PBEsol predicts that a (11-20)-oriented surface of intermetallic TaCu in R-3m (thickness t = 5.5 Å) (remark: doubtful) has a D(E) averaged from about 0.2 eV below to about 0.2 eV above E_F of 0.905 states/eV per atom.

PBE predicts that the (10-10) surface of WAl5 in P6322 (8.5 Å film) has a mean nearest-neighbor separation of 2.672 Å, an extent of the slab's atomic coordinates along the surface normal of 7.191 Å and a closest atom–atom distance of 2.600 Å.

r²SCAN gives a (100)-oriented surface of niobium tungsten silicide NbWSi4 in C2/m (thickness t = 16.0 Å) (remark: doubtful: it includes the strain energy of another functional's geometry) a specific surface energy of 2.17 J/m².

HSE06@PBE predicts that InGaSe2 in C2/m has a calculated E_g (direct) of 1.428 eV.

PET-OMat-S+D3(BJ) (machine-learned potential) gives gamma-InSe an average volume per atom of 29.3 Å^3/atom.

LDA gives an ultrathin sheet of MoSeTe in P3m1 (3-layer) (remark: doubtful) an electron affinity χ of 4.67 eV.

PBE+D3(BJ) predicts that As substituting for Se (site 1 of 4) in W3MoSe8 in Pmm2 (1 in 16) has a calculated widest band gap in the vicinity of the Fermi level of 0.527 eV and a calculated energy gap between occupied and unoccupied states of 0.000 eV.

LDA predicts that B12GeC2 in Cm (remark: doubtful) has a hole effective mass (harmonic mean over directions) of 0.729 m₀.

r²SCAN predicts that niobium at the zirconium position (site 2 of 2) in ordered Hf0.25Zr0.75O2 in Pmm2 (sublattice concentration 1/12) (remark: doubtful: it includes the strain energy of another functional's geometry) has a ΔE_sub of 3.32 eV.

r²SCAN predicts that intermetallic Ru2RhNiAl4 in Pmm2 has a D(E) averaged from about 0.4 eV below to about 0.4 eV above E_F of 0.272 states/eV per atom.

PBE predicts that the titanium telluride Ti5Te4 in I4/m has a D(E) averaged from about 0.4 eV below to about 0.4 eV above E_F of 0.906 states/eV per atom.

PBEsol+U gives a neutral hydrogen interstitial defect in hafnium zirconium titanium oxide HfZrTi2O8 in P2 (supercell of 36 atoms) (remark: doubtful) a total spin magnetic moment of the cell of 0.475 μ_B and a highest spin magnetic moment among all atomic sites of 0.353 μ_B.

PET-OMat-S+D3(BJ) (machine-learned potential) gives a neutral B-on-P antisite in AlBNP in P3m1 (36-atom cell, from the pure elements) an E_f of 1.61 eV.

PBEsol predicts that the (100) surface of HfCoNiSi2 in I-4m2 (5.5 Å film) has a D(E) averaged from about 0.2 eV below to about 0.2 eV above E_F of 0.985 states/eV per atom.

optB88-vdW gives the (010) surface of orthorhombic NiGe in Pnma (5.1 Å film) a D(E) averaged from about 0.4 eV below to about 0.4 eV above E_F of 0.548 states/eV per atom.

PBEsol predicts that iodine at the tellurium position (next to 2 Bi and 1 Sb) in a sheet of BiSbTe3 (sublattice concentration 1/12) (remark: doubtful) has an E_vac − E_F of 4.13 eV.

MACE-MPA-0 (machine-learned potential) gives Al substituting for Ge in GeSi2O6 in C2 (1 in 4) a ΔE_sub of -2.28 eV.

PBEsol gives germanium at the silicon position in barium aluminum silicide Ba3Al2Si2 in Immm (x_Ge = 25%) a D(E) averaged from about 0.4 eV below to about 0.4 eV above E_F of 0.528 states/eV per atom.

PET-MAD-S 1.6 (machine-learned potential) predicts that a (100)-oriented surface of silver sulfide Ag2S in P43212 (thickness t = 4.5 Å) has a specific surface energy of 0.40 J/m².

r²SCAN predicts that carbon at the nitrogen position (site 2 of 5) in Ga6N5P in P3m1 (sublattice concentration 1/15) has a D(E) averaged from about 0.4 eV below to about 0.4 eV above E_F of 0.036 states/eV per atom.

PBEsol predicts that the sodium magnesium antimonide NaMgSb in Cmc21 has a maximum zone-centre phonon frequency ω_max of the modelled cell of 275.1 1/cm.

PBE+D3(BJ) predicts that a sheet of VOCl in Pmmn (2 layers) has a D(E) averaged from about 0.2 eV below to about 0.2 eV above E_F of 0.742 states/eV per atom, a spin polarisation of the electronic states near the Fermi level of 100 % and a highest spin magnetic moment among all atomic sites of 1.494 μ_B.

PBE predicts that a (11-20)-oriented surface of ordered HgS0.5Se0.5 in P3m1 (thickness t = 6.4 Å) has an electron affinity χ of 4.37 eV.

SevenNet-l3i5 (machine-learned potential) gives the hafnium zirconium titanium nitride HfZrTiN3 in Imm2 a lowest zone-centre optic mode frequency (negative when imaginary) of 128.8 1/cm.